DFT results

URhGa5 (space group P4/mmm), (001) surface, ending in 2 Ga over Rh and, on the other side, ending in UGa over 2 Ga by r²SCAN => average surface formation energy 1.25 J/m2, mean direction-averaged surface stress (tensile positive) 1.2 N/m
SnₓBa₁₋ₓTe (x = 0.257) (space group Fm3̄m), random-alloy phase by r2SCAN+rVV10 => mean Sn–Te NN distance 3.34 angstrom, mean Ba–Te NN distance 3.48 angstrom
Cu₂S₂SiTe₂Zn (space group C2), Va_Te, at the chemical potential limit most favorable to the defect by r2SCAN with HSE06 band edges => E_form (EF at midgap) 2.17 eV
KTaP2O6(P2O7) (space group P212121), interstitial H by r2SCAN with HSE06 band edges => E(0/+1) - E_VBM 3.95 eV, E_CBM - E(0/+1) 1.48 eV
AuS₂Ta₁₄(101̄1) surface (space group R3̄), terminated by a half layer of Au, with Ta beneath by r²SCAN => half the trace of the surface stress tensor (tensile positive) 2.8 N/m
NbO₃Rb (space group P4mm), Va_Rb, at the chemical potential limit most favorable to the defect by r2SCAN with HSE06 band edges (remark: further charges may be stable) => formation energy (charge -1, Fermi level at VBM) 2.36 eV
ordered Hg₀.₂Cd₀.₈Se(112̄0) surface (space group R3m), HgCd₄Se₅-terminated, with HgCd₄Se₅ beneath by r2SCAN+rVV10 => Hg surface-atom displacement along the outward normal, referenced to the slab center -0.56 angstrom, Cd surface-atom displacement along the outward normal, referenced to the slab center -0.54 angstrom
Mg3ZnO4 (space group Pmmm), Al on Mg's site, site 1a at 0 0 0, in the growth that favours it most by r2SCAN with HSE06 band edges => formation energy (charge +1, Fermi level at VBM) -2.35 eV, formation energy (charge 0, Fermi level at VBM) 2.50 eV